At the DFT-r2SCAN level, the hexagonal InMgY (10-10) surface [P-62m, hexagonal] (terminated by InMgY over Mg) shows a WF of 3.59 eV.
At the DFT-r2SCAN level, orthorhombic Cu₂BaO₃ [Cmmm, orthorhombic] shows a Cu–O nearest-neighbor distance of 1.88 angstrom and a Ba–O nearest-neighbor distance of 2.78 angstrom.